Calculated properties

crystal  space group  system  functional  remark  result
clean Si(001)-(2×1) under −1.5% biaxial strain  -  reaction Sb (second layer) + Si (top layer) → Sb (top layer) + Si (second layer) (direct exchange between the top two layers; the two bonded atoms swap places directly, with no adatom or vacancy to help), periodic surface cell, 2.29 nm²  RPBE//r²SCAN+rVV10  not checked against measurements  energy change of the reaction -1.23 eV
N₂O on unpassivated, bare Mo(110)  -  molecularly adsorbed at 0.89 per nm²  r²SCAN+rVV10  a lower site may have been missed; at best metastable, as a reacted form is lower in r2SCAN+rVV10  surface deformation energy 0.35 eV; adsorbate deformation energy 5.30 eV; adsorbate-surface interaction energy E_int at the adsorbed geometry -8.53 eV; non-local dispersion part of the adsorption energy -0.29 eV; adsorption-induced change in zero-point energy -0.05 eV; highest-frequency harmonic mode of the adsorbate 948 cm⁻¹
β-Si₃N₄(0001) surface with 6.0 OH groups and 6.0 NH groups per nm²  -  etch step (*N)2SiF2 + H2O(g) → (*N)SiF2(OH) + *NH (H2O breaking the Si-N back bond; once the site has reacted with 1 HF; the site also has a dative bond to *NH2), supercell cross-section 1.50 nm²  rev-vdW-DF2//r²SCAN+rVV10  not checked against measurements; the surface is metastable, as it has a lower form  reactant adsorption energy (negative if bound) -0.79 eV; relative energy of the product (separated reactants = 0) 0.06 eV
molybdenum disilicide  I4/mmm  Al incorporated on the Mo sublattice  RPBE + defect scattering theory  not checked against measurements; only the initial slope, as a whole at.% may add far less; may not be converged with the cell's size  direction-averaged residual resistivity per atomic percent in the dilute limit 184 μΩ cm per at.%
indium(III) phosphide  F4̄3m  antimony on a phosphorus site at a coherent twin boundary (CTB) on (111), rotation-type twin, total supercell charge 0  r²SCAN (VASP)  not checked against measurements; no larger than its uncertainty  change in the fault energy per 1% of sites (of the P sites, estimated for a dilute random solution) 0.1 mJ/m²
NbRh₃  P6₃/mmc  r2SCAN-optimized geometry  r²SCAN  -  v_F (Fermi-surface average) 5.47 ×10⁵ m/s
InGaZnO₄ in a low-density amorphous state at 4.75 g/cm³  -  O atom (bonded to 2 In and 2 Zn; 2.86 Å from the defect) at an O vacancy holding two H (charge +2; as one H on metal and a hydroxyl; the missing O was bonded to 1 In and 3 Zn; nearest metals Zn at 1.9 Å, In at 1.9 Å, Zn at 2.0 Å, Zn at 3.1 Å and Zn at 3.2 Å)  HSE06 on r²SCAN geometries  such values missed their lab check; a learned potential made the glass  oxygen-17 quadrupolar coupling C_Q -2.63 MHz
dissociation of adsorbed AlBrCl₂ into AlCl₂* and Br* on Al-terminated Al₃Ta(110)  -  -  harmonic transition-state theory on optB88-vdW//rev-vdW-DF2  the same calculation in rev-vdW-DF2 missed its lab check on barriers  lg(k_fwd/s⁻¹) at 200 °C 8.0; lg(k_fwd/s⁻¹) at 300 °C 8.9; lg(k_fwd/s⁻¹) at 400 °C 9.5; log10 of the reverse rate coefficient in s⁻¹ per surface site at 300 °C, for unit coverages of the reacting species 11.7; base-10 logarithm of the reactive sticking coefficient at 300 °C 0.0
monoclinic gallium(III) oxide  -  complex formed by Si incorporated on the Ga sublattice and a native O interstitial, charge 0, spin 1/2, on the Ga site with 4 O at a mean 1.84 Å, about C1 symmetry, nucleus: O with 1 Si at 1.76 Å, 2 Ga at 1.92 to 2.02 Å and 1 O at 2.01 Å, 2.01 Å from the atom with the most spin  HSE06  this charge is never the stable one  principal component of A(¹⁷O) with the smallest absolute value -14.0 MHz; ¹⁷O principal hyperfine coupling constant (middle by magnitude) -14.2 MHz; largest-magnitude principal value of the ¹⁷O hyperfine tensor -147 MHz; core-polarisation term of the isotropic ¹⁷O HFCC 37.7 MHz
amorphous oxide of In and Ga in the atomic ratio 2:1  -  In atom (neighbours O at 2.15, 2.16, 2.22, 2.33, 2.38 and 2.63 Å; H at 1.82 Å; nearest metal Ga at 3.12 Å; 1.82 Å from the defect) at an O vacancy holding one H (charge +1; as H on metal; the missing O was bonded to 2 In and 1 Ga; nearest metals In at 2.0 Å, In at 2.1 Å, Ga at 2.8 Å, In at 3.1 Å and Ga at 3.2 Å)  r²SCAN  not checked against measurements; a learned potential made the glass; includes a lasting rearrangement of the glass; without the cell's charged background, about 0.2 eV higher per unit of positive charge; with the core hole its sign may differ  In 1s binding energy shift in the initial-state approximation, relative to the In mean in the pristine film -0.12 eV; ΔE_B(In 1s, initial state) with respect to the same site in the defect-free cell 0.25 eV
elementary step AlH(CH₃)₂* + TiF₄* → AlH(CH₃)₂F* + TiF₃* on Al-terminated Al₃Ti(110)  -  -  harmonic transition-state theory on rev-vdW-DF2  this method missed its lab check on barriers  log10 of the forward rate constant in s⁻¹ at 200 °C, per site at unit coverages 4.5; log10 of the forward rate constant in s⁻¹ at 300 °C, per site at unit coverages 6.1; log10 of the forward rate constant in s⁻¹ at 400 °C, per site at unit coverages 7.3; log10 of the reverse rate coefficient in s⁻¹ per surface site at 300 °C, for unit coverages of the reacting species 9.3
HfO₂(1̄11) (monoclinic, hydroxylated, 2.3 terminal OH nm⁻² + 2.3 bridging OH nm⁻²)  -  C atom (bonded to 2 O and C) of intact adsorbed acetic acid, adsorbed at an areal density of 0.76/nm²  r²SCAN ΔSCF on r²SCAN+rVV10 geometries  not checked against measurements; at best metastable, as a reacted form is lower  C 1s BE shift due to initial-state effects (ref. C bound to 2 O and C in AcOH vapour) 0.86 eV
gas-phase dissociation SiH2MeCl → SiHMeCl + H  -  -  B2GP-PLYP-D3(BJ)//ωB97X-D3(BJ)  not checked against measurements  bond dissociation energy (BDE) at 0 K 3.84 eV
Cu  Fm-3m  Ag on Cu's site, 108-site supercell  r²SCAN  -  Bader charge on Ag -0.17 e; minimum Ag-Cu distance 2.59 angstrom; offset Δr(Ag) from the lattice site 0.00 angstrom; Ag coordination number (CN) 12; relaxation volume 6.6 Å3; mean diagonal elastic dipole component (P_11 + P_22 + P_33)/3 6.7 eV
amorphous oxide of Ga and Zn in the atomic ratio 1:2  -  O atom (neighbours Ga at 1.81 Å (which has 3 O), Zn at 1.99 Å (5 O), Zn at 2.03 Å (3 O), Zn at 2.11 Å (4 O); 2.68 Å from the defect) at an O vacancy holding one H (charge 0; as H on metal; the missing O was bonded to 2 Ga and 1 Zn; nearest metals Zn at 1.6 Å, Ga at 1.8 Å, Zn at 3.0 Å, Ga at 3.0 Å and Zn at 3.4 Å)  r²SCAN  not checked against measurements; a learned potential made the glass; this form is never the stable one in HSE06  ¹⁷O isotropic hyperfine coupling constant -33.8 MHz; smallest-magnitude ¹⁷O A-tensor principal component -18.7 MHz; intermediate-magnitude ¹⁷O A-tensor principal component -18.8 MHz; ¹⁷O hyperfine principal value (largest in magnitude) -64.0 MHz
dissociation of adsorbed Si₂Cl₆ into SiCl₂SiCl₃* and Cl* on Si-terminated CoSi₂(111)  -  -  RPBE//rev-vdW-DF2  not checked against measurements  reaction energy with each species adsorbed separately -0.27 eV
c-silicon  -  complex formed by a substitutional As atom and a substitutional Zn atom, charge 0, spin 1/2, about Cs symmetry, nucleus: Si with 4 Si at 2.35 to 2.36 Å, 3.81 Å from the atom with the most spin, mean of 2 alike, the lower in isotropic coupling's size of 2 such  r²SCAN on HSE06 geometries  the isotropic part lacks core polarization  ²⁹Si a_iso -6.79 MHz; b(²⁹Si) (A∥ = a + 2b) -2.42 MHz
clean TiN(100) surface  -  reaction Ru(dmbd)(CO)3 → Ru(CO)3* + dmbd* (Ru(dmbd)(CO)3 = tricarbonyl(2,3-dimethylbutadiene)ruthenium), simulation cell cross-section 1.16 nm²  RPBE//r²SCAN+rVV10  r2SCAN+rVV10 missed its lab check on barriers; from a constrained structure, not a true saddle  E_a from the adsorbed state 1.33 eV; apparent activation energy relative to the separated reactants 1.98 eV
O vacancy near the interface of the (001) face of monoclinic ZrO₂ on amorphous SiO₂  -  a-SiO₂ side, 0.6 Å from interface 1, local coordination 1 Si + 1 Zr  HISS  one site in one model; a metastable level in HSE06; the same calculation in HSE06 missed its lab check  (+2/+1) charge transition level above the VBM of monoclinic ZrO₂ 5.13 eV; (+1/0) charge transition level above the VBM of monoclinic ZrO₂ 4.63 eV
amorphous oxide of Ga and Zn in the atomic ratio 2:1  -  hydroxyl's O at interstitial H (charge +1)  r²SCAN  such values missed their lab check; a learned potential made the glass; some sites include a lasting rearrangement of the glass  average magnitude of C_Q = e²qQ/h for ¹⁷O across 6 sites 5.15 MHz; lowest absolute value of C_Q(¹⁷O) across 6 sites 3.34 MHz; maximum magnitude of the ¹⁷O quadrupolar coupling constant C_Q over 6 sites 6.38 MHz; 1σ scatter of absolute ¹⁷O C_Q values over 6 sites 1.17 MHz
gaseous W(tBu)F5⁻  -  doublet, anion of: (tert-butyl)pentafluorotungsten  ωB97X-D3(BJ)  -  largest F–W–F bond angle 178 deg
the first transition state in the aqueous cleavage of the Ge-Si bond of Ge(OSiH3)2(SiH3)-SiH3 (a cluster model of SiGe under its native oxide) by HF  -  3 further explicit waters, etchant at 1 mol/L, associative path; at this point: Ge-F forms and 2 H transfers  ωB97M-V/SMD//B3LYP-D4  -  Wiberg bond index of the Ge–Si bond to the leaving group 0.94; intrinsic atomic orbital (IAO) charge on the Ge center 0.83 e; net atomic charge of the leaving Si from IAO population analysis 0.45 e; Wiberg index for the partially formed Ge-F bond 0.17
am-Al₂O₃ with a surface OH concentration of 7.2 per nm²  -  C atom (bonded to 2 C and N) of intact adsorbed aniline, adsorbed at an areal density of 0.90/nm²  PBEsol ΔSCF on r²SCAN+rVV10 geometries  not checked against measurements; one small patch, and a learned potential made the glass; the surface is metastable, as it has a lower form  C 1s core-level shift relative to C bonded to N and 2 C in gas-phase aniline 0.12 eV
the reaction IrH(CO)4* → IrH(CO)3* + CO* on Ir(111)  -  -  harmonic transition-state theory on rev-vdW-DF2  this method missed its lab check on barriers; it probably has a faster way to split; no saddle, as the path falls straight to the products; a reactant or product has no intact minimum  log10 of the reverse rate coefficient in s⁻¹ per surface site at 300 °C, for unit coverages of the reacting species 2.1